Computed values

Within DD-PBE0 on HSE06 geometries, an O vacancy defect adjacent to Nb replacing Hf (VO–NbHf) in monoclinic hafnium oxide (P21/c) (charge -2, spin 1/2, on the O site with 4 Hf at a mean 2.20 Å, about C1 symmetry, nucleus: Hf with 7 O at 2.04 to 2.28 Å, 3.45 Å from the atom with the most spin) (remark: hardly checked against measurements for such a metal; the isotropic part lacks core polarization) is found to have a ¹⁷⁷Hf isotropic hyperfine parameter a_iso of 15.3 MHz and a dipolar ¹⁷⁷Hf hyperfine coupling constant T (A∥ = a_iso + 2T) of 0.40 MHz.